Simulation summary

HSE06 on r2SCAN geometries gives an O atom (neighbours Ga at 1.98 Å (which has 4 O), In at 2.10 Å (5 O), Zn at 2.11 Å (4 O); 2.47 Å from the defect) at an O vacancy holding one H (charge +1; as H on metal; the missing O was bonded to 1 In, 1 Ga and 1 Zn; nearest metals Ga at 1.8 Å, Zn at 2.0 Å, In at 2.2 Å, In at 3.3 Å and In at 3.7 Å) in amorphous 10:1:1 indium-gallium-zinc oxide (remark: such values missed their lab check; a learned potential made the glass; the structure isn't a minimum in HSE06) an oxygen-17 quadrupolar coupling C_Q of -4.20 MHz and an asymmetry parameter η of the electric field gradient tensor of 0.68.
rev-vdW-DF2 gives the reaction Zr(CH3)2Cp2* → Zr(CH3)Cp2* + CH3* on Al-terminated D023-ZrAl3(110) (remark: this method puts whole depositions too far uphill) a surface reaction energy ΔE, each adsorbate in its own cell of -0.80 eV.
rev-vdW-DF2 gives the surface reaction MoO(OH)Br₂* + H* → MoOBr₂* + H₂O* on the Si-terminated Mo₅Si₃(110) surface (remark: this method puts whole depositions too far uphill) a surface reaction energy ΔE, each adsorbate in its own cell of 0.85 eV.
r²SCAN gives Al on Si's site near the interface of pseudomorphic Si0.75Ge0.25 on Si(001) (Δz = 2.0 Å into Si from interface 1, site with coordination 4 (all Si)) (remark: one site in one model; shallow levels aren't counted) a q (E_VBM ≤ EF ≤ E_CBM, Si₀.₇₅Ge₀.₂₅) of -1 e.
HSE06 gives near-interface W_Ga in an a-HfO₂/a-InGa₃Zn₂O₈ stack (within a-InGa₃Zn₂O₈, 0.9 Å beyond interface 2, first shell of 4 O) (remark: one site in one model; shallow levels aren't counted; includes a wider rearrangement of the stack) a preferred charge state for a Fermi level at the valence band top of amorphous InGa₃Zn₂O₈ of 3 e and an equilibrium defect charge in the n-type limit, EF = EC of amorphous InGa₃Zn₂O₈ of 2 e.
HSE06 ΔSCF on r2SCAN+rVV10 geometries predicts that an N atom (in H3N2Ni; bonded to H, N and Ni; accepting an H bond from O) of the adsorbed product of the step O-Ni(acac)* + N2H4 → O-Ni(NHNH2)* + Hacac (earlier: Ni(acac)2 binds at O-H and loses acac as Hacac) on silanol-terminated SiO₂ (α-cristobalite, (101) face) with 4.9 single ≡Si–OH sites per nm² (adsorbed at a surface density of 0.61 × 10¹⁴ per cm²) (remark: its lab check passed, but had no case like this; the product may have lower forms) has a N 1s core ionization energy (relative to the vacuum level of the surface with no adsorbate, calibrated using one experimental peak) of 405.75 eV.
LAK on r2SCAN geometries predicts that an O atom (bonded to 1 In, 1 Ga and 1 Zn; 3.83 Å from the defect) at an O vacancy holding two H (charge +2; as one H on metal and a hydroxyl; the missing O was bonded to 2 In and 1 Ga; nearest metals Ga at 1.7 Å, In at 2.3 Å, In at 2.9 Å, In at 3.3 Å and Zn at 3.4 Å) in amorphous In-Ga-Zn oxide (In:Ga:Zn = 3:1:1) (remark: such values missed their lab check; a learned potential made the glass; includes a lasting rearrangement of the glass) has an oxygen-17 quadrupolar coupling C_Q of 4.87 MHz.
r2SCAN+rVV10 predicts that an N atom (bonded to 2 C and Ta, and to Si of the surface) of intact adsorbed Ta(NMe2)5 on clean NiSi(010) (Pnma setting, b the shortest axis) (adsorbed at a surface density of 0.44 × 10¹⁴ per cm²) (remark: the thin slab distorts; the surface is metastable, as it has a lower form; at best metastable, as a reacted form is lower) has a N–C bond length of 1.49 Å, a N–Ta bond length of 2.20 Å, a nitrogen–silicon bond distance to the surface of 1.98 Å and a height h above the top non-H atom of the adsorbate-free slab of 2.1 Å.
HSE06 on r2SCAN geometries gives an O atom (bonded to 2 Ga and 1 Zn; 3.33 Å from the defect) at interstitial H (charge -1; as H on metal; nearest metals In at 1.7 Å, Ga at 1.8 Å, Ga at 2.5 Å, Zn at 3.1 Å and Ga at 3.4 Å) in amorphous 1:2:1 indium-gallium-zinc oxide (remark: such values missed their lab check; a learned potential made the glass; usually not the lowest form at this charge; includes a lasting rearrangement of the glass) an oxygen-17 quadrupolar coupling C_Q of 5.93 MHz.
r2SCAN+rVV10 predicts that the reaction Ti(NMe2)3* → Ti(NMe2)2* + NMe2* (further dissociation; following Ti(NMe2)4 → Ti(NMe2)3* + NMe2*; the grafted Ti is bonded to three Al of the surface) on unpassivated Al(111) surface (1.10 nm² supercell) (remark: a structure isn't fully relaxed) has a d(Ti–N) at the TS (bond cleaved) of 3.29 Å and a νi(TS), lower bound of 44 cm-1.
DD-r2SCAN gives a Co_Ti center in rutile TiO₂ (total spin moment of 2 μB in the +1 charge state and 1 μB in the 0 charge state) (remark: one charge is never the lowest (negative U); the same atoms are lower as another defect; depends on the cell's size; from an extrapolated curve; such values missed their lab check) an E(q = +1, Req of q = 0) − E(q = +1, Req of q = +1) of 1.09 eV and a Huang-Rhys parameter for charge state +1, from the relaxed geometry of charge state 0 of 36.
r2SCAN+rVV10 on rescaled r2SCAN geometries gives an Iᵢ center in TiSi₂ (Cmcm) (I on the Si site with the host atom pushed off it, p(HI) = p(H₂) = 1 bar, assuming no compound formation) (remark: not checked against measurements; the lowest interstitial has a host atom off its site, which may take a high barrier to reach; the small cell strains the interstitial, raising its energy) a log₁₀ solubility of I (I/host atomic ratio) at 100 °C of -122.7, a log₁₀ solubility of I (I/host atomic ratio) at 400 °C of -70.5 and a log₁₀ solubility of I (I/host atomic ratio) at 800 °C of -46.2.